{"formula": "a-Ga2O3", "case": "Ga atom (bonded to 4 O at 1.83 to 1.87 Å), defect-free, melt-quenched sample 3", "xc": "r2SCAN with semicore states", "remark": "such values missed their lab check; a learned potential made the glass; the sign means little, as η is near 1", "⁷¹Ga QCC (C_Q) [MHz]": -13.9}
{"formula": "monoclinic zirconium oxide", "sg": "P21/c, No. 14", "case": "V_O-Cl_O complex, O site (3 × Zr, 2.05–2.16 Å), q = +3", "xc": "r2SCAN", "remark": "such values missed their lab check", "initial-state O 1s ΔBE referenced to the defect-free host (1 atom, distance to defect center 3.6 Å, algebraic minimum over 2 nonequivalent sites at that distance) [eV]": 0.67, "initial-state O 1s core-level shift (CLS, binding-energy scale) from pristine bulk for one atom in the shell 3.6 Å from the defect center, higher in value of the shell's 2 site classes [eV]": 0.92, "O 1s E_B(defective) − E_B(pristine) in the initial-state picture for an atom 3.7 Å from the defect centre [eV]": 0.68, "O 1s E_B(defective) − E_B(pristine) in the initial-state picture for an atom 3.8 Å from the defect centre [eV]": 0.64, "O 1s E_B(defective) − E_B(pristine) in the initial-state picture for an atom 4.0 Å from the defect centre [eV]": 0.84, "O 1s E_B(defective) − E_B(pristine) in the initial-state picture for an atom 4.1 Å from the defect centre [eV]": 0.46}
{"formula": "InF(OH)⁻ + F dissociation channel of electron attachment to an isolated InF2(OH) molecule", "xc": "CCSD(T)//ωB97X-D3(BJ)", "remark": "not checked against measurements", "thermochemical onset at 0 K [eV]": 1.68}
{"formula": "interstitial O in amorphous InGaZnO4 (cooled at 270 K/ps)", "case": "charge -2, as an oxide ion, with O bonded to Zn at 2.02 Å, In at 2.12 Å, Zn at 2.13 Å, In at 2.19 Å", "xc": "r2SCAN", "remark": "a learned potential made the glass", "wavenumber of the highest harmonic normal mode of the defect in a frozen host [cm^-1]": 546, "net atomic charge of that O from Bader analysis [e]": -1.29}
{"formula": "rutile SnO2", "sg": "P42/mnm", "case": "interstitial As", "xc": "DD-RSH-CAM + a hydrogenic model with r2SCAN's band mass", "remark": "a lower state may be missing; the host's gap may be too wide; this method missed its lab check", "triple donor level (3+/2+) above E_v [eV]": 3.92, "triple donor level (3+/2+) below E_c [eV]": 0.22, "double donor level (2+/+) above E_v [eV]": 4.04, "double donor level (2+/+) below E_c [eV]": 0.10, "donor level (+/0) above E_v [eV]": 4.12, "donor level (+/0) below E_c [eV]": 0.03}
{"formula": "diamond cubic Si", "sg": "Fd-3m", "case": "Pd on Si's site, in its lowest form at each charge", "xc": "HSE06", "remark": "the spin is unsure", "ΔE^f (q = 0, hydrostatic, ΔV/V_0 = -1.5%) [meV]": -23, "ΔE^f (q = 0, hydrostatic, ΔV/V_0 = +1.5%) [meV]": 18, "formation energy relative to the unstrained crystal at -2% biaxial strain in the (001) plane, most stable orientation, defect charge 0 [meV]": -418, "formation energy relative to the unstrained crystal at +2% biaxial strain in the (001) plane, most stable orientation, defect charge 0 [meV]": -147, "change in defect formation energy at -1% strain under uniaxial stress along [110] for charge state 0, most favorable orientation [meV]": -92, "change in defect formation energy at +1% strain under uniaxial stress along [110] for charge state 0, most favorable orientation [meV]": -88}
{"formula": "2H-MoS2 (P63/mmc) substitutionally doped with vanadium to 7.7×10²⁰ cm⁻³ (4.17% of the molybdenum sites)", "case": "bulk layered material, ordered neutral dopants, lattice constants fixed at pristine r2SCAN+rVV10 values, SOC neglected", "xc": "LAK on r2SCAN+rVV10 geometries", "remark": "not checked against measurements", "ratio of free-hole concentration to dopant concentration": 1}
{"formula": "tantalum disilicide (10-12) surface", "sg": "P6422, No. 181", "case": "outer planes as cut: TaSi/Si/Si/Si at depths of 0.0/0.4/0.8/0.9 Å", "xc": "RPBE//rev-vdW-DF2", "remark": "not checked against measurements", "WF [eV]": 4.21, "experiment": "TaSi2 (P6222): work function 4.71 eV (298 K)"}
{"formula": "gas-phase ion-pair dissociation e⁻ + SiH2F2 → SiH2F⁺ + F⁻ + e⁻", "xc": "PBE0-D3(BJ)//ωB97X-D3(BJ)", "remark": "not checked against measurements", "thermochemical onset at 0 K [eV]": 11.52}
{"formula": "NH3* + Br* → NH2* + HBr* on the Mo/N-terminated β-Mo2N(001) surface", "xc": "harmonic transition-state theory on RPBE//rev-vdW-DF2", "log10 of the reverse rate coefficient in s⁻¹ per surface site at 300 °C, for unit coverages of the reacting species": 11.5}
{"formula": "MnCl2 surface with (10-14) orientation", "case": "reaction Mn(PMe3)* + 2 Cl* → Mn vacancy + MnCl2(PMe3)(g) at a top Mn atom (originally bonded to 5 Cl), surface unit cell of 1.58 nm²", "xc": "HSE06-D3(BJ)//r2SCAN+rVV10", "remark": "not checked against measurements", "desorption energy (E_des) of the etch product [eV]": 3.16}
{"formula": "aqueous-phase deprotonation step [MoO2(C6H7O7)(OH)] → [MoO2(C6H6O7)(OH)]⁻ + H⁺", "case": "ligand, in any protonation state: citrate", "xc": "PBE0-D3(BJ)/SMD//B3LYP-D4 with no outer waters and a literature proton hydration energy", "remark": "the same calculation in ωB97M-V/SMD missed its lab check; the method's mean absolute error on like measurements is 4.1 log units", "negative base-10 logarithm of the acid dissociation constant at 25 °C": -3.2}
{"formula": "NH3 adsorbate on the clean (100) surface of nickel", "case": "molecular adsorption, coverage 1.04 nm⁻²", "xc": "rev-vdW-DF2", "remark": "the same calculation in r2SCAN+rVV10 missed its lab check", "adsorbate binding energy E_b (more negative = stronger binding) [eV]": -1.08}
{"formula": "clean Ru(0001)", "case": "reaction [C4H9S]* + AlCl3 → Cl* + [C4H9S]AlCl2 at a full inhibitor layer of butanethiol (bound by BuSH → C4H9S* + ½ H2; 5.7 per nm²), 1.57 nm² surface unit cell", "xc": "optB88-vdW//r2SCAN+rVV10", "remark": "not checked against measurements; the top may be a constrained point on the way into the layer", "transition-state energy relative to the separated reactants [eV]": 1.63}
{"formula": "pair of neutral Ga and Rb atoms in vacuum", "case": "lowest electronic state found, relative to the separated-atom limit", "xc": "scalar-relativistic LDA", "remark": "not checked against measurements", "interaction energy at a separation of 1.2 Å [eV]": 59.10, "interaction energy at a separation of 1.3 Å [eV]": 40.09, "interaction energy at a separation of 1.4 Å [eV]": 27.39, "interaction energy at a separation of 1.5 Å [eV]": 18.86, "interaction energy at a separation of 1.6 Å [eV]": 13.09, "interaction energy at a separation of 1.8 Å [eV]": 6.366}
{"formula": "fluorinated (111) facet of bixbyite-structured In2O3 carrying 3.4 bridging fluorine atoms per square nanometer, after taking up 3.4 HF per square nanometer", "case": "surface unit cell of 1.78 nm²", "xc": "r2SCAN+rVV10", "remark": "a rebuilt layer, which a real surface needn't reach; from a provisional projection", "mean ICOHP of the intact O–In back bonds before modification, for surface O bonded to 1 H of the added atoms [eV]": -4.19, "mean ICOHP per intact O–In back bond in the modified surface, surface O carrying 1 added H [eV]": -3.24}